Calculated properties

The (110) surface plane of chalcopyrite magnesium silicon nitride (film thickness 6.5 Å) was studied in r²SCAN, where its electron affinity equals 2.66 eV.
The (100) surface of HfGeO4 [Cmmm] (6.6 Å film) was studied in HSE06@PBE, where its electron affinity equals 6.23 eV.